Task: estimate the PBEsol result for In4N2PSb (Cm) (remark: without LO-TO splitting).
Answer: highest optical phonon frequency at Γ 495 1/cm

Task: estimate the r²SCAN+rVV10 result for ZrHf2SSe5 (P3m1) (at 1.5 GPa) (remark: without LO-TO splitting).
Answer: highest optical phonon frequency at Γ 326 1/cm